| Formula | Symmetry | System | Functional | Result |
|---|---|---|---|---|
| cubic Laves phase uranium dialuminide(111) surface | - | - | RPBE | OH adsorption energy (RPBE) -1.33 eV; Cl adsorption energy (RPBE) -1.84 eV; difference in adsorption energy (Cl minus OH) calculated with the RPBE functional -0.51 eV |
| Heusler Ni<sub>2</sub>MnAl(210) surface | - | - | RPBE | OH adsorption energy (RPBE) -1.19 eV; Cl adsorption energy (RPBE) -1.61 eV; difference in adsorption energy (Cl minus OH) calculated with the RPBE functional -0.42 eV |
| Ni11Bi3As10 | R-3m | (0001) surface | RPBE | OH adsorption energy (RPBE) 0.44 eV |
| intermetallic NiPtAl<sub>2</sub>(100) surface | #4 | - | RPBE | OH adsorption energy (RPBE) -0.51 eV; Cl adsorption energy (RPBE) -0.96 eV; difference in adsorption energy (Cl minus OH) calculated with the RPBE functional -0.45 eV |
| Rh<sub>3</sub>AsTe<sub>3</sub>(101) surface | #8 | - | RPBE | OH adsorption energy (RPBE) 0.15 eV |